Calculated properties

InTaO4 (indium orthotantalate) [Cmmm], (100) surface plane, 13.5 Å film by hybrid DFT (HSE06) => average nearest-neighbor distance 1.943 Å, vertical distance between the film's topmost and bottommost nuclei 13.39 Å, smallest interatomic separation 1.805 Å
intermetallic TiZnIn2 [P4/mmm], Cu(Zn), 1 in 8 by DFT-PBEsol => density of states N(E) averaged over approximately EF ± 0.4 eV 0.390 states/eV per atom
MoP (molybdenum monophosphide) [P3m1], Y(Mo), 1 in 18 by hybrid DFT (HSE06) => density of states N(E) averaged over approximately EF ± 0.4 eV 0.334 states/eV per atom
Hf4SnS7Se3 [P3m1], Bi substituting for Hf (site 3 of 4), 1 in 12 by DFT (LDA) (remark: doubtful: it includes the strain energy of another functional's geometry) => energy of substitution 4.8 eV